First-principles data

Calculations on tetragonal ordered Cs0.2Rb0.8Au (I4/m) with PBE yield a cell volume per atom of 46.5 Å^3/atom.

Calculations on orthorhombic Br2·H2O (Cmcm) with HSE06 yield a computed minimum vertical gap between the valence and conduction bands of 3.20 eV.

Calculations on rhombohedral Ba2ThP2 (R-3m) with isotropic Eliashberg theory in PBEsol yield a superconducting transition temperature from isotropic Eliashberg theory of 0.0 K.

With r2SCAN, we obtain for orthorhombic Ag2MnGaTe4 (P2221) a crystallographic density D_x of 5.74 g/cm^3, a signed distance to the hull of all other phases (positive above) of 34 meV per atom, an E_coh of 2.91 eV/atom and a density of states at the Fermi level of 0.31 per eV per atom.